Computed values

[r2SCAN+rVV10] Hf0.5Zr0.5O2 + 6.25 at.% K (cation basis), orthorhombic Pbca, antipolar, with 4.69% of O sites empty to balance the dopant charge, stress-free, one quasi-random Hf15Zr15K2O61 cell: CN_eff(K) = 6.3, d_mean(K), bond length = 2.590 Å, CN_eff(Hf) = 6.6, d_mean(Hf), bond length = 2.122 Å, CN_eff(Zr) = 6.4, d_mean(Zr), bond length = 2.136 Å